Computed values

Task: estimate the HSE06 on r2SCAN geometries result for Cd replacing Al at a mixed edge–screw threading dislocation with an a+c Burgers vector in aluminium nitride in P63mc (slip vector 1/3⟨11-23⟩, slip plane (1-100), line sense [0001], minimum-energy core found, single defect in a cell 10.0 Å long along the line) (remark: the same calculation in r2SCAN missed its lab check in Si; may not be converged with the cell's size).
Answer: binding energy to the dislocation in charge state -1 (positive = attractive) 2.21 eV and binding energy to the dislocation in charge state 0 (positive = attractive) 3.08 eV

Task: estimate the rev-vdW-DF2 result for an ordered monolayer of the carboxylic acid C13H10O2 (R-COOH → RCOO* + ½ H2, R = biphenyl-4-yl) on pristine Ag(111) (2-molecule cell, 4.63 molecules/nm²) (remark: not checked against measurements).
Answer: reaction energy per molecule relative to the uncoated surface and gas-phase molecules (negative = favorable) -1.01 eV, energy change per unit area on reaction of the gas with the uncoated surface (negative if energy is released) -4.7 eV/nm² and WF of the uncoated surface 4.76 eV